DFT results

## amorphous phase of In-Ga-Zn-O with 2:1:2 cation stoichiometry, Zn atom (bonded to 4 O; 2.56 Å from the defect) at interstitial H (charge +1; as a hydroxyl; nearest metals Zn at 2.4 Å, In at 2.5 Å, Ga at 2.5 Å, Ga at 2.5 Å and Zn at 2.6 Å)
LAK on r²SCAN geometries results
remark: such values missed their lab check; a learned potential made the glass
quadrupole coupling C_Q of ⁶⁷Zn: -20.9 MHz

## gas-phase electron-impact dissociative ionization OsOF + e⁻ → F⁺ + OsO + 2e⁻
PBE0-D3(BJ)//ωB97X-D3(BJ) results
remark: not checked against measurements; a ground state's spin is unsure; lacks the spin-orbit correction
thermochemical threshold energy at 0 K: 22.95 eV

## Ca4Pd4Si3 (C2/c), r2SCAN-optimized geometry with lattice parameters b < c < a
r²SCAN + spin-orbit coupling results
mean Fermi velocity: 4.11 ×10⁵ m/s

## underdense amorphous InGaZnO4 of density 4.75 g/cm³, O atom (bonded to 1 In, 1 Ga and 2 Zn; 2.61 Å from the defect) at an O vacancy (charge +2; the missing O was bonded to 1 In, 1 Ga and 2 Zn; nearest metals Zn at 2.0 Å, Ga at 2.1 Å, Zn at 2.1 Å, In at 2.9 Å and Zn at 3.1 Å)
DFT-r2SCAN results
remark: such values missed their lab check; a learned potential made the glass
quadrupole coupling C_Q of ¹⁷O: 2.92 MHz
field-gradient asymmetry η: 0.39

## uncovered (110) face of tungsten, C atom (in C8H10O2Ru; bonded to O and Ru, and to 2 W of the surface) of the adsorbed product of the step Ru(dmbd)(CO)3 → Ru(dmbd)(CO)2* + CO* (dmbd = 2,3-dimethylbutadiene), adsorbate coverage of 0.88 per nm²
r²SCAN+rVV10 results
remark: the product may have lower forms
bond length C-O: 1.27 Å
bond length C-Ru: 1.95 Å
shortest bond length C-W (to the surface): 2.17 Å
longest bond length C-W (to the surface): 2.29 Å
height above the adsorbate-free surface's top heavy atom: 1.8 Å

## amorphous phase of In-Ga-Zn-O with 2:1:1 cation stoichiometry, O atom (bonded to 3 In and 1 Zn; 3.89 Å from the defect) at interstitial H (charge -1; as a hydroxyl; nearest metals Ga at 2.4 Å, Zn at 2.5 Å, In at 2.6 Å, Zn at 2.7 Å and Ga at 3.1 Å)
DFT-r2SCAN results
remark: such values missed their lab check; a learned potential made the glass; metals trap two of the electrons, and in HSE06 such forms are almost never as stable as charge +1; includes a lasting rearrangement of the glass
quadrupole coupling C_Q of ¹⁷O: 1.58 MHz
field-gradient asymmetry η: 0.47

## GaAs (F-43m), Cu interstitial at the As-core 90° Shockley partial dislocation, Burgers vector 1/6⟨112⟩, line along ⟨110⟩, glide plane (111), core structure: glide set, with the double-period reconstruction, one defect per 16.0 Å of line
HSE06 on r²SCAN geometries results
remark: not checked against measurements; includes the potential of a charged line, which depends on the cell
transition level above the bulk valence band (+1/-1, at the core): 0.32 eV
transition level above the bulk valence band (-1/-3, at the core): 0.76 eV

## HfO2 (polar orthorhombic, Pca2_1) co-doped with Al on 6.25% and Ce on 3.12% of cation sites, with charge-compensating vacancies on 1.56% of the O sublattice, relaxed lattice parameters and positions (zero stress), one Hf29Al2CeO63 SQS, no configurational averaging
DFT-r2SCAN results
mean static permittivity (at fixed strain): 23.1
static permittivity along the long axis a (at fixed strain): 19.7
static permittivity along b (at fixed strain): 24.9
static permittivity along the polar axis c (at fixed strain): 24.8

## the reaction HCN* → CH* + N* on Si-terminated TaSi2(10-12)
harmonic transition-state theory on RPBE//rev-vdW-DF2 results
log10 of the forward rate constant in s⁻¹ (200 °C): 4.5
log10 of the forward rate constant in s⁻¹ (300 °C): 6.0
log10 of the forward rate constant in s⁻¹ (400 °C): 7.1
log10 of the reaction probability per collision from the gas (300 °C): -1.1

## gas-phase electron-impact dissociative ionization Pd(CO)3 + e⁻ → CO⁺ + Pd(CO)2 + 2e⁻
PBE0-D3(BJ)//ωB97X-D3(BJ) results
remark: not checked against measurements
thermochemical threshold energy at 0 K: 14.77 eV

## wurtzite GaN (P63mc), P on N's site next to interstitial F, charge 0, spin 1/2, about Cs symmetry, nucleus: Ga with 4 N at 1.96 to 1.98 Å, 3.18 Å from the atom with the most spin
DD-PBE0 on HSE06 geometries results
remark: this charge is never the stable one
quadrupole coupling eQVzz/h of ⁶⁹Ga: -5.90 MHz
net spin on the atom (in its Voronoi cell): 0.000 electrons

## O2/a-SiO2 with 4.1 surface OH groups per nm², not dissociated, surface concentration 0.69E14 cm-2
HSE06-D3//r²SCAN+rVV10 results
remark: the same calculation in r2SCAN+rVV10 missed its lab check; one small patch, and a learned potential made the glass; the surface is metastable, as it has a lower form
adsorption energy (negative if bound): -0.17 eV